Computed values

According to r2SCAN meta-GGA, Li₂Y₂FeS₅ (space group P3m1) has a density of 3.34 g/cm³, an energy above competing phases of 41 meV/atom and a cohesive energy of 4.85 eV/atom. According to r2SCAN meta-GGA, SrMg₂Ge (space group Pnma) has a density of 3.33 g/cm³, an energy above competing phases of 211 meV/atom, a cohesive energy of 2.54 eV/atom and a states at Fermi level of 0.60 per eV per atom. According to r2SCAN+U, CsCr₂OsO₆ (space group P6₃/mcm) has a density of 5.21 g/cm³ and an energy above competing phases of 23 meV/atom. According to r2SCAN+rVV10, PdScTe3 (space group Cmcm) has a density of 6.18 g/cm³, an energy above competing phases of 151 meV/atom, a cohesive energy of 3.98 eV/atom and a states at Fermi level of 0.42 per eV per atom. At the DFT (PBEsol) level, Ti2VFe (space group Fm-3m) shows a density of 6.20 g/cm³, an energy above competing phases of 121 meV/atom and a states at Fermi level of 0.98 per eV per atom. At the r2SCAN+rVV10 level, BiTeS4 (space group P4/nmm) shows a density of 5.39 g/cm³, an energy above competing phases of 272 meV/atom, a cohesive energy of 2.81 eV/atom and a states at Fermi level of 0.24 per eV per atom. According to r2SCAN meta-GGA, Ca₂TaTe₄ (space group P2/m) has a density of 5.86 g/cm³, an energy above competing phases of 56 meV/atom, a cohesive energy of 4.26 eV/atom and a states at Fermi level of 0.17 per eV per atom. At the r2SCAN meta-GGA level, Sr₂Sc₂O₅ (space group Pnma) shows a density of 4.42 g/cm³, an energy above competing phases of 62 meV/atom and a cohesive energy of 6.31 eV/atom.